Formula & Symmetry & Theory & Result \\
\hline
Mg3Ga9Al2 & Immm & r2SCAN & reflectance (450 nm) 80 %; reflectance (550 nm) 80 %; reflectance (633 nm) 77 %; reflectance (650 nm) 77 % \\
Ga2Cu2La & No. 139 & r2SCAN & absorption of a small sphere in water (400 to 700 nm) 22 μm²/μm³; absorption of a small sphere in water (700 to 1350 nm) 4.9 μm²/μm³ \\
SnLiKSe2 & No. 12 & r2SCAN+rVV10 & mean electron mass 0.29 m_e \\
Mg3InBi & Cmcm & r2SCAN+rVV10 & mean Bader charge (Mg) 1.36 e; mean Bader charge (In) -1.99 e; mean Bader charge (Bi) -2.09 e \\